First-principles data

formula	symmetry	system	method	remark	result	observed
BaSrTi2O6 (barium strontium titanium oxide)	Pm	+0.8% biaxial strain in the (100) plane	rigid-ion Morse (force field)	doubtful	energy relative to the unstrained cell 1.110 meV/atom; mean in-plane stress, positive in tension 1.754 GPa	-
WTaO4 (tungsten tantalum oxide)	I-4m2	at 12 GPa	PET-OMAD-S (machine-learned potential)	-	volume 10.6 Å³ per atom	-
TiNbGe2 (titanium niobium germanide)	Amm2	-0.75% biaxial strain in the (100) plane	PBEsol	-	longest distance from Ti to its first shell of neighbours 3.037 Å; strain normal to the (100) plane 0.539 %	-
t-Se	-	-	HSE06@PBE	-	computed band gap 1.01 eV	band gap = 1.79 eV
CoPd2NiGe4 (cobalt palladium nickel germanide)	Pm	+0.75% uniaxial strain along [001]	LDA	-	lattice constant a 5.498 Å; lattice constant b 3.382 Å; lattice constant c 6.043 Å; density 9.177 g/cm³; mean distance to the nearest neighbour 2.373 Å; shortest distance from Ni to its first shell of neighbours 2.396 Å	-
Mn2SeTe	P-6m2	-1% biaxial strain in the (11-20) plane	PBE	doubtful	density of states within about 0.2 eV of the Fermi level 0.100 states/eV per atom	-
BaCaMgO6Te	F-43m	-	HSE06@PBE	-	computed band gap 4.16 eV	-
Li3TaO4 (lithium tantalum oxide)	Pmn2_1	+1% uniaxial strain along [001]	r2SCAN	-	lattice constant a 6.492 Å; lattice constant b 5.590 Å; lattice constant c 4.941 Å; density 4.922 g/cm³; mean distance to the nearest neighbour 1.892 Å; shortest distance from Li to its first shell of neighbours 1.950 Å	-